Computed values

According to a learned potential, harmonic, on a structure that the potential relaxed and DFT didn't, K3NbSe4 (I-43m) (element: K) has a lowest zone-center optical phonon frequency (MLIP, imaginary shown as negative) of 60 cm⁻¹, an ω_max(Γ) (MLIP, no LO-TO splitting) of 306 cm⁻¹, a lowest cell-doubling zone-boundary phonon frequency (MLIP, imaginary modes shown as negative) of -45 cm⁻¹, a frequency of the most unstable phonon mode with a machine-learned interatomic potential (negative, or 0 if all modes are stable) of -45 cm⁻¹ and a maximum phonon frequency (machine-learning potential) of 326 cm⁻¹.
At the r2SCAN level, Ba₈Pt₃ (R-3) shows a volume of 45 Å³/atom.
According to the free ion's multiplets, YbNbN2 (R-3m) has an effective paramagnetic moment μ_eff of the isolated f-electron ion at 300 K of 4.5 Bohr magnetons.
At the G₀W₀@r2SCAN level, alpha-zinc(II) chloride shows a minimum direct G0W0 band gap (r2SCAN starting point) of 7.05 eV and a difference between the direct and fundamental band gaps (G0W0 from r2SCAN) of 0.00 eV.
At the r2SCAN level, indium orthovanadate-V shows a magnetization M of 0.0 Bohr magnetons per atom.
According to r2SCAN+rVV10, trisodium arsenide (Fm-3m) has a magnetization M of 0.0 Bohr magnetons per atom.
At the rev-vdW-DF2 level, Li₂ZnF₄ (C2/m) shows a heat of formation of -2.8 eV per atom.
According to Boltzmann equation in PET-MAD, on a structure that the potential relaxed and DFT didn't, aluminum orthotantalate (I4₁md) (temperature: 300) has a coherence (tunnelling) conductivity normalised to total κL at 300 K (BTE, MLIP force constants) of 5 %, a four-phonon scattering fraction for heat-carrying phonons at 300 K (BTE, MLIP) of 6 % and a κ-weighted median phonon MFP (MLIP, BTE, 300 K) of 26.1 nm.
At the r2SCAN level, Mg9Se8I2 (P-3m1) shows an electronic dielectric constant of 5.44.
According to HSE06, lithium scandium tetrafluoride (I4₁/a) has a calculated lowest direct bandgap of 8.88 eV.
According to r2SCAN+rVV10, aurous chloride (Cmme) has a D_calc of 7.91 g/cm³, a formation energy with respect to competing phases of 23 meV per atom and a cohesive energy (E_coh) of 2.86 eV per atom. As measured, AuCl (I41/amd) has a cohesive energy of 129.2 kcal/mol (298 K). As measured, AuCl (tetragonal, I41/amd) has a density of 7.81 g/cm³.
At the linear response in PBEsol level, BaSrHg (I4mm) shows an EPC constant λ of 0.36.